Q: What does r2SCAN give for a Zn atom (bonded to 4 O; 2.76 Å from the defect) at interstitial H (charge -1; as a hydroxyl; nearest metals Zn at 2.3 Å, Zn at 2.4 Å, Zn at 2.5 Å, In at 2.5 Å and Zn at 2.8 Å) in amorphous In-Ga-Zn oxide (In:Ga:Zn = 5:1:6) (remark: such values missed their lab check; a learned potential made the glass; it may ionize in a larger cell; metals trap two of the electrons, and in HSE06 such forms are almost never as stable as charge +1)?
A: The C_Q(⁶⁷Zn) is -14.7 MHz and the asymmetry parameter η of the electric field gradient tensor is 0.47.